Simulation summary

self-trapped holes (peroxide, charge state +2) in amorphous In-Zn-O (In:Zn = 1:5), Fermi level at the conduction band minimum, against the perfect film | r2SCAN (remark: a learned potential made the glass; not checked against measurements, and a related check on crystals missed) | standard deviation over sites at the top of the valence band of the formation energy (charge +2) 0.36 eV
Si(001)-(2×1):H surface, apart from the reacting sites, reaction Si2H6(g) → Si2H5* + H* (dissociative adsorption) at neighbouring atoms of two dimers in one row (bare Si and bare Si), cell cross-section 2.36 nm² parallel to the surface | r2SCAN+rVV10 | change in the pre-reaction adsorption energy on including ZPE 0.02 eV | difference in zero-point energy between the product and the separated reactants (product minus reactants) 0.05 eV
gas-phase ion-pair formation e⁻ + Mo(MeCp)2 → Mo(MeCp)⁺ + MeCp⁻ + e⁻ | r2SCAN-D4//ωB97X-D3(BJ) (remark: not checked against measurements) | thermodynamic threshold energy at 0 K 9.36 eV
P at the Σ3 symmetric tilt boundary with (111) boundary plane and [11̄0] tilt axis in fcc Cu, solute coverage of one atom per 0.66 nm² | PBEsol (remark: only its sign in r2SCAN was checked against measurements) | Rice-Wang embrittlement energy per solute atom, signed negative for embrittlers and positive for cohesion enhancers, solute at its lowest-energy site on either fracture surface -0.89 eV
wurtzite GaN (space group P63mc), B on Ga's site next to a vacancy of N, charge +3, atom: B with 3 N at 1.52 to 1.53 Å, part of the defect | r2SCAN | B Bader charge q (ground state) 2.18 e
amorphous In-Ga-Zn oxide (In:Ga:Zn = 2:1:2), O atom (bonded to 2 In and 2 Zn; 2.47 Å from the defect) at an O vacancy holding two H (charge 0; as two H on metals; the missing O was bonded to 3 In and 1 Ga; nearest metals Ga at 1.9 Å, In at 2.3 Å, In at 2.6 Å, In at 2.6 Å and Ga at 3.3 Å) | r2SCAN (remark: not checked against measurements; a learned potential made the glass; with the core hole its sign may differ) | initial-state O 1s core-level shift (CLS) from the mean O binding energy in the defect-free film -0.31 eV | defect-induced initial-state shift in the O 1s binding energy of the same atom -0.11 eV
amorphous InGaZnO₄ with a low mass density of 5.24 g cm⁻³, Ga atom (bonded to 4 O; 2.06 Å from the defect) at an O vacancy (charge +2; the missing O was bonded to 1 In, 1 Ga and 1 Zn; nearest metals Ga at 2.1 Å, In at 2.4 Å, Zn at 2.4 Å, Zn at 2.8 Å and In at 3.2 Å) | HSE06 on r2SCAN geometries (remark: such values missed their lab check; a learned potential made the glass) | quadrupole interaction constant C_Q of the ⁷¹Ga nucleus -19.0 MHz
gas-phase dissociation GaMe(OH2) → Ga(OH2) + CH3 | ωB97M-V//ωB97X-D3(BJ) (remark: not checked against measurements) | 0 K bond dissociation energy 2.69 eV
clean (100) surface of TiN, reaction Ru(EtCp)2 → C14H17Ru* + H* (by C-H scission, on the surface's metal atoms; Ru(EtCp)2 = bis(ethylcyclopentadienyl)ruthenium) at a full inhibitor layer of acetylacetone (enol) (bound by Hacac → C5H7O2* + ½ H2; 3.4 per nm²), less one molecule per cell,, 10 Pa gas pressure, 1.78 nm² cell | transition-state theory on r2SCAN+rVV10 (remark: not checked against measurements; its electronic state is in doubt; with estimated vibrations) | Arrhenius activation energy of the reaction from the adsorbed state at 250 °C 1.75 eV | log10 of the forward prefactor in s⁻¹ at 250 °C, with the adsorbed state as the initial state 13.5 | common logarithm of the forward reaction rate coefficient (per second, from the adsorbed state) at 250 °C -3.4 | log10 of the reactive sticking coefficient at 250 °C -16.7
N on O's site in amorphous In-Ga-Zn oxide (In:Ga:Zn = 3:1:2), Fermi level at the conduction band minimum, against ½N2 and ½O2 | r2SCAN (remark: a learned potential made the glass; not checked against measurements, and a related check on crystals missed) | σ(E_f) over sites, q = +1 0.45 eV | σ(E_f) over sites, q = -1 0.43 eV
clean (111) surface of rhodium, surface Rh atom (bonded to H and 9 Rh, and to Ge of the adsorbate; 0.1 Å above the adsorbate-free surface's top heavy atom; one of 3 alike) beside reacted GeH4 (split into GeH (on Rh) and 3 × H (on Rh)), adsorbed at a surface density of 1.01 × 10¹⁴ per cm² | PBEsol ΔSCF on r2SCAN+rVV10 geometries (remark: its lab check passed, but had no case like this; other products may be lower) | Rh 3d5/2 binding energy (referenced to the Fermi level, calibrated to one measured line) 306.98 eV | Rh 3d5/2 core-level shift with respect to the substrate line -0.24 eV
N-substituted o-Hf₀.₅Zr₀.₅O₂ (Pca2₁, polar) with N on 3.12% of anion sites and compensating vacancies on 1.56% of O sites, (001) thin film under +2% biaxial strain, one quasirandom Hf₁₆Zr₁₆O₆₁N₂ supercell | r2SCAN+rVV10 (remark: not checked against measurements) | a-axis lattice parameter 5.352 Å | b 5.142 Å | c 5.023 Å
organosilicate glass (SiCOH) with two methyl groups to three Si (modelled as Si27C18O45H54), reaction Si-O + HBr → Si-Br + H-O of one molecule with one Si-O bond, at one 1.65 Å bond picked for a low transition state, with the attacked Si bonded to 3 O and 1 C, and the leaving O to 2 Si at an angle of 127° to the bond | r2SCAN+rVV10 (remark: the glass is a bond-switching model) | computed band gap at Γ of the host cell before the molecule is added 6.12 eV | computed supercell band gap at Γ with the unreacted molecule nearby 6.00 eV | computed zone-center band gap of the transition-state supercell 5.45 eV | computed band gap E_g of the simulation cell (Γ point, product) 6.17 eV
CH₃O* dissociation to CH₃* + O* at the (110) surface of tungsten | RPBE//rev-vdW-DF2 | activation energy from the adsorbed reactant 1.08 eV
Ge-H bond oxidation by H₂O₂ in water (SiGe cluster model Ge(SiH₃)F₂-H), explicit solvation by 3 extra waters, 1 molar etchant, oxidation in more than one elementary step | PBE0-D3(BJ)/SMD//B3LYP-D4 (remark: this method missed its lab check) | G_rel of the reactant complex (RC) at 25 °C, with the infinitely separated reactants set to zero 22.8 kJ/mol | Gibbs free energy of the intermediate (adduct) relative to the separated reactants at 25 °C 40.5 kJ/mol | relative Gibbs energy of TS2 at 25 °C (forming H–O, breaking Ge–H and O–O, separated reactants = 0) 117.4 kJ/mol | ΔG of the product complex vs. separated reactants (25 °C) -358.9 kJ/mol
one added water molecule (whole or as two hydroxyls) in amorphous In-Ga oxide (In:Ga = 1:2), at a site beside a void where it rests at charge 0 as two hydroxyls, with O bonded to Ga at 1.92 Å, Ga at 2.12 Å, In at 2.48 Å, and O bonded to Ga at 1.98 Å, Ga at 1.98 Å, Fermi level at the conduction band minimum, against water vapour | HISS (remark: a learned potential made the glass; not checked against measurements, and a related check on crystals missed; without dispersion; one site in one model) | defect formation energy, q = 0 -0.97 eV